Simulation summary

With MACE-MPA-0 (machine-learned potential), we obtain for Ni5IrGe3 (Amm2) a volume of 12 Å³/atom.
Calculations on RbKLiSb (P-6m2) with SevenNet-l3i5 (machine-learned potential) yield a volume of 36 Å³/atom.
With PET-OMat-S+D3(BJ) (machine-learned potential), we obtain for ordered Sn0.5Si0.5N (Ima2) a volume of 13 Å³/atom.
Calculations on Nb5Se2 (I4/mmm) with rev-vdW-DF2 yield a volume of 19 Å³/atom.
Calculations on Ti2Co8Zn3InGa2 (I4/mmm) with DFT (PBEsol) yield a volume of 12 Å³/atom.
With PET-OMat-S (machine-learned potential), we obtain for TiNbCo6 (Fm-3m) a volume of 12 Å³/atom.
With DFT (PBEsol), we obtain for Sc2VAsO8 (I-4) a volume of 10 Å³/atom.
Calculations on VMnCoPd (Pmmm) with DFT (PBEsol) (remark: doubtful) yield a volume of 12 Å³/atom.